Computed values

WTe2, sheet | DFT-r2SCAN | ionization energy: 4.82 eV
MoRu intermetallic (P-6m2), (11-20) slab, 9.6 Å thick film | DFT-PBEsol | mean distance to the nearest neighbour: 2.584 Å | distance between the film's outermost nuclei: 7.972 Å | shortest distance between two atoms: 2.533 Å
lithium aluminum silicide (LiAlSi) (P4/nmm), neutral lithium-on-silicon antisite, pure-element reservoirs, 24-atom supercell | DFT-PBE (remark: doubtful: it includes the strain energy of another functional's geometry) | defect formation energy: 0.71 eV
TiTaSi4 (Amm2), (010) surface, 7.1 Å film | DFT (LDA) | density of states within about 0.2 eV of the Fermi level: 0.466 states/eV per atom
manganese iron palladium silicide (MnFePdSi) (F-43m) | DFT-PBEsol | net moment: 1.23 μB/atom
orthorhombic PtSi (Pnma), (010) surface, 3.6 Å film | DFT-PBE | density of states within about 0.2 eV of the Fermi level: 0.605 states/eV per atom
CaZrSi2 (Amm2), (010) surface, 10.2 Å film | DFT-r2SCAN | computed band gap: 0.00 eV
ordered Ga0.8Al0.2P0.2As0.8 (Cm), neutral phosphorus-on-arsenic antisite (site 4 of 4), 30 atoms/cell | PBEsol+D3(BJ) | computed widest gap near the Fermi level: 0.873 eV | computed gap between filled and empty levels: 0.873 eV
Ba2HfO4 (I4/mmm), (001) surface, 13.5 Å film | DFT-PBEsol | electron affinity: 0.77 eV
ordered In0.25Ga0.5Al0.25Sb (Cm) | DFT-PBE | energy of formation: -0.14 eV/atom
Al2GeSiO7 (0 1 0) (Cm), 11.8 Å thick film | SevenNet-0+D3(BJ) (machine-learned potential) | surface energy: 1.87 J/m2
ScBi3O4Se2 (Amm2) | DFT-PBEsol | mean distance from Sc to its 4 nearest neighbours: 2.079 Å
ordered Sn0.625Ge0.125Si0.25 (I-42m) | PET-OMat-S (machine-learned potential) | shear modulus (Hill average): 28.42 GPa | Young's modulus (Hill average): 70.09 GPa | highest zone-centre vibration of the computed cell: 309.1 cm⁻¹ | energy of mixing from Ge3Si and Sn3Si in the P-4m2 structure: 7.412 meV/atom | Poisson's ratio (Hill average): 0.233 | Vickers hardness (empirical estimate): 4.292 GPa
cobalt copper silicide (CoCuSi2) (Pmc2_1), (0 1 0) slab, 5.6 Å thick film | DFT-PBEsol | mean distance to the nearest neighbour: 2.311 Å | distance between the film's outermost nuclei: 4.407 Å | shortest distance between two atoms: 2.299 Å
InAl2P2As (Imm2), (100) surface, 8.0 Å film | PET-OMat-S (machine-learned potential) | surface energy: 0.68 J/m2
ordered Sc0.5In0.5N (1 1 0) (P4/mmm), 4.5 Å thick film | PET-OMAD-S+D3(BJ) (machine-learned potential) | surface energy: 1.52 J/m2